MoO2Br2 adsorbed on Si-terminated Mo3Si(110) precovered with 7.4 Br per nm², 1.35 nm² cell
functional: r²SCAN+rVV10//rev-vdW-DF2
remark: the same calculation in rev-vdW-DF2 missed its lab check on clean surfaces; it may split as it lands; it binds differently on the clean surface
change in adsorption energy from the clean surface (positive if weaker): 3.18 eV

N2 adsorbed on Ru(0001) precovered with 1.3 hfac per nm², 1.59 nm² cell, hfac: hexafluoroacetylacetonate
functional: r²SCAN+rVV10//rev-vdW-DF2
remark: the same calculation in rev-vdW-DF2 missed its lab check on clean surfaces; the clean surface's cell may differ in width
change in adsorption energy from the clean surface (positive if weaker): -0.08 eV

adsorbed Al(CH3)3 on Mo(110) with preadsorbed N(CH3)2 at 4.5 per nm², slab cell with a surface area of 1.12 nm²
functional: r²SCAN+rVV10//rev-vdW-DF2
remark: the same calculation in rev-vdW-DF2 missed its lab check on clean surfaces; an adsorbed state may be short-lived; it binds differently on the clean surface
change in adsorption energy from the clean surface (positive if weaker): 1.65 eV

CH3(ads) on Rh(111) with an initial EtCp coverage of 1.9 per nm², slab cell with a surface area of 1.57 nm²
functional: rev-vdW-DF2
remark: this method missed its lab check on clean surfaces; the clean surface's cell may differ in width
change in adsorption energy from the clean surface (positive if weaker): 0.15 eV

Ir(hfac)(CO)2 adsorbed on Ir(211) precovered with 7.7 CO per nm², 1.82 nm² cell, hfac: hexafluoroacetylacetonate
functional: rev-vdW-DF2
remark: this method missed its lab check on clean surfaces; it may split as it lands; an adsorbed state may be short-lived
change in adsorption energy from the clean surface (positive if weaker): 2.81 eV

ScCp2Cl adsorbed on Al/Sc-terminated Al3Sc(111) precovered with 15.3 Al per nm², slab cell with a surface area of 2.03 nm²
functional: rev-vdW-DF2
remark: this method missed its lab check on clean surfaces; the surface itself rearranges; the layer rearranges into a higher form than its reference, and a lower one may exist; it binds differently on the clean surface
change in adsorption energy from the clean surface (positive if weaker): -0.29 eV

SiH3SiHSiH3 adsorbed on Ru/Si-terminated CsCl-type RuSi(110) precovered with 2.1 tmm per nm², 0.97 nm² cell, tmm: trimethylenemethane
functional: rev-vdW-DF2
remark: this method missed its lab check on clean surfaces; the surface itself rearranges; a bond is so stretched that an adsorbate may be little more than its pieces; the layer rearranges into a higher form than its reference, and a lower one may exist; an adsorbed state may be short-lived
change in adsorption energy from the clean surface (positive if weaker): 0.48 eV

atomic H adsorbed on Co/Si-terminated CoSi(100) precovered with 1.9 (EtCp) per nm², slab cell with a surface area of 1.56 nm²
functional: optB88-vdW//rev-vdW-DF2
remark: the same calculation in rev-vdW-DF2 missed its lab check on clean surfaces; the clean surface's cell may differ in width
change in adsorption energy from the clean surface (positive if weaker): -0.04 eV

atomic H adsorbed on Si-terminated tetragonal MoSi2(112) precovered with 3.6 (Cp) per nm², 1.65 nm² cell
functional: r²SCAN+rVV10//rev-vdW-DF2
remark: the same calculation in rev-vdW-DF2 missed its lab check on clean surfaces; the search may have missed a lower arrangement of the layer; the clean surface's cell may differ in width
change in adsorption energy from the clean surface (positive if weaker): 0.33 eV

CCHCHCC on Al/Co-terminated CoAl(110) with 13.2 preadsorbed Al atoms/nm², slab cell with a surface area of 0.91 nm²
functional: RPBE//rev-vdW-DF2
remark: the same calculation in rev-vdW-DF2 missed its lab check on clean surfaces; the clean surface was searched harder than the layer
change in adsorption energy from the clean surface (positive if weaker): 0.83 eV

Co(iPr-amd)2 adsorbed on Si-terminated CoSi2(111) precovered with 2.0 N(CH3)2 per nm², 1.49 nm² cell, iPr-amd: N,N'-diisopropylacetamidinate
functional: RPBE//rev-vdW-DF2
remark: the same calculation in rev-vdW-DF2 missed its lab check on clean surfaces; may be bound too weakly, as this method favours another spin; it binds differently on the clean surface
change in adsorption energy from the clean surface (positive if weaker): -0.02 eV

Ni(CO)4 on the Ni-terminated (100) surface of δ-Ni2Si (axes b < a < c) bearing 13.4 Si atoms per nm², slab cell with a surface area of 1.05 nm²
functional: rev-vdW-DF2
remark: this method missed its lab check on clean surfaces; the surface itself rearranges; an adsorbed state may be short-lived; it may split as it lands
change in adsorption energy from the clean surface (positive if weaker): 0.93 eV

Si2Cl6 adsorbed on Si-terminated C54-TiSi2(111) precovered with 3.3 (Cp) per nm², 1.82 nm² cell
functional: r²SCAN+rVV10//rev-vdW-DF2
remark: the same calculation in rev-vdW-DF2 missed its lab check on clean surfaces; the clean surface's cell may differ in width
change in adsorption energy from the clean surface (positive if weaker): -0.08 eV

TiBr4 adsorbed on Al-terminated γ-TiAl(110) precovered with 8.8 CH3 per nm², slab cell with a surface area of 1.37 nm²
functional: r²SCAN+rVV10//rev-vdW-DF2
remark: the same calculation in rev-vdW-DF2 missed its lab check on clean surfaces; the surface itself rearranges; the energy of spin polarization is rev-vdW-DF2's; the layer rearranges into a lower form than its reference; the search may have missed a lower arrangement of the layer; may include a further rebuilding of the surface; the layer is metastable; the slab's lower magnetic state isn't used; it binds differently on the clean surface
change in adsorption energy from the clean surface (positive if weaker): 1.89 eV

Al(C2H5)3 on Al-terminated Al3Ta(110) with 17.2 preadsorbed Al atoms per nm², slab cell with a surface area of 1.4 nm²
functional: RPBE//rev-vdW-DF2
remark: the same calculation in rev-vdW-DF2 missed its lab check on clean surfaces; an adsorbed state may be short-lived; it may split as it lands
change in adsorption energy from the clean surface (positive if weaker): 0.26 eV

SiH3SiH2SiH2 adsorbed on Si-terminated NbSi2(10-12) precovered with 9.1 Cl per nm², 1.53 nm² cell
functional: optB88-vdW//rev-vdW-DF2
remark: the same calculation in rev-vdW-DF2 missed its lab check on clean surfaces; the surface itself rearranges; the layer rearranges into a higher form than its reference, and a lower one may exist; an adsorbed state may be short-lived; the layer has a lower arrangement that the search missed; the search may have missed a lower arrangement of the layer; may include a further rebuilding of the surface
change in adsorption energy from the clean surface (positive if weaker): 0.49 eV

AlH(CH3)2 adsorbed on a NiAl(110) surface terminated by aluminum and nickel and already carrying 3.7 cyclopentadienyl ligands per square nanometer, slab cell with a surface area of 1.64 nm²
functional: r²SCAN+rVV10//rev-vdW-DF2
remark: the same calculation in rev-vdW-DF2 missed its lab check on clean surfaces; the layer rearranges into a higher form than its reference, and a lower one may exist; the clean surface's cell may differ in width
change in adsorption energy from the clean surface (positive if weaker): 0.59 eV

Ni(CH2CHCH2)Cp adsorbed on Si-terminated NiSi2(111) precovered with 5.2 CH2CHCH2 per nm², slab cell with a surface area of 1.15 nm²
functional: optB88-vdW//rev-vdW-DF2
remark: the same calculation in rev-vdW-DF2 missed its lab check on clean surfaces; the search may have missed a lower arrangement of the layer; it binds differently on the clean surface
change in adsorption energy from the clean surface (positive if weaker): 1.04 eV